Simulation summary

When the La₂Pd₃Zn₆(101̄0) surface [P6̄2m] (slab thickness = 6.6 Å) is calculated with r2SCAN, the surface energy per unit area is 1.15 J/m2.

When a neutral Si-on-Ge antisite (site 1 of 7) in Sn3Ge7Si6 [Cm] (48-atom cell, from the pure elements) is calculated with GAM (remark: doubtful: it includes the strain energy of another functional's geometry), the energy of formation is 0.04 eV.

When the Ti₅In₆(001) surface [Immm] (slab thickness = 19.8 Å) is calculated with OFR2, the average DOS within approximately ±0.2 eV of the Fermi level is 0.958 states/eV per atom.

When a sheet of Mg2NiBr6 [C2/m] (2 layers) is calculated with HSE03, the calculated energy gap is 3.37 eV.

We ran PET-OMat-S (machine-learned potential) on Rb₄Li₄SeSTe₂ [I4mm] and found that its G_VRH is 12.13 GPa, its isotropic Young's modulus in the Voigt–Reuss–Hill (VRH) scheme is 29.99 GPa, its maximum phonon frequency at Γ (simulation cell) is 355.8 cm-1, its mixing enthalpy with respect to P4mm Rb₂Li₂SeTe and P4mm Rb₂Li₂STe is -0.625 meV/atom, its Poisson's ratio from the Hill-averaged bulk and shear moduli is 0.236 and its v_L (polycrystal) is 3.181 km/s.

When Va_Te (q = 0) (site 2 of 5) in Cd₅ZnSTe₅ [Pmm2] (24-atom supercell, referenced to the pure elements) is calculated with HSE06 (remark: doubtful: it includes the strain energy of another functional's geometry), the energy of formation is 2.90 eV.

We ran PET-OMat-S (machine-learned potential) on the La₂NiAgZn(010) surface [P2₁/m] (slab thickness = 9.0 Å) and found that its surface energy per unit area is 0.85 J/m2.

We ran WC on Cd substituting for In in TiAgZnIn [P4mm] (1 in 8) (remark: doubtful: it includes the strain energy of another functional's geometry) and found that its energy of substitution is -0.06 eV.